Simulation summary

formula & space group & theory & formation energy from the elements [eV per atom] \\
\hline
Mg₂DyIn₃ & Cmmm & DFT (PBEsol) & -0.34 \\